Calculated properties

CuBiSeCl₂ [Cmcm, #63] / MS2 (remark: doubtful) / direction-averaged hole mass mh (harmonic mean) 1.147 m_0
Zr₃Si₅C₈ [P-4, #81], +1.5% biaxial strain parallel to (100) / MS2 / direction-averaged hole mass mh (harmonic mean) 0.850 m_0 / ΔE vs. the undeformed cell 3.925 meV/atom / direction-averaged in-plane stress σip (positive for tension) 3.425 GPa
InBN₂ [Cm, #8] / PBE / direction-averaged hole mass mh (harmonic mean) 0.375 m_0
Al₂GeSiO₇ [Cm, #8] / revPBE (remark: doubtful) / direction-averaged hole mass mh (harmonic mean) 1.944 m_0
Sn₃SiSe₈ [P-3m1, #164] / PBE+D3(BJ) (remark: doubtful: the gap is so narrow that the bands may be inverted) / direction-averaged hole mass mh (harmonic mean) 0.665 m_0
Ga₃AlO₆ [Cm, #8] / PBE+SOC / direction-averaged hole mass mh (harmonic mean) 3.640 m_0
ScGaAlN3 [Cmcm] / mBJ / direction-averaged hole mass mh (harmonic mean) 0.537 m_0
CuBiC₂O₆ [R-3, #148] / r2SCAN (remark: doubtful) / direction-averaged hole mass mh (harmonic mean) 3.150 m_0
CdZnGeO₄ [Pmma, #51] / PBE (remark: doubtful) / direction-averaged hole mass mh (harmonic mean) 2.994 m_0
BiSeI [Pnma, #62] / r2SCAN+rVV10 / direction-averaged hole mass mh (harmonic mean) 0.746 m_0
CdMgTe₂ [P3m1, #156] / PBEsol / direction-averaged hole mass mh (harmonic mean) 0.296 m_0
Na4SnO3 [Cc], -2.4% biaxial strain in the (100) plane, other dimensions held / PBEsol+D3(BJ) / direction-averaged hole mass mh (harmonic mean) 2.153 m_0 / ΔE vs. the undeformed cell 5.954 meV/atom / direction-averaged in-plane stress σip (positive for tension) -2.719 GPa